According to HSE06, interstitial O near the SiO2/Si0.75Ge0.25(001) interface, with Si0.75Ge0.25 strained to match Si (7.0 Å into the Si0.75Ge0.25 from interface 2, bonded to 2 Si at charge 0) (remark: one site in one model; shallow levels aren't counted) has a charge state stable throughout the band gap of Si0.75Ge0.25 of 0.00 e.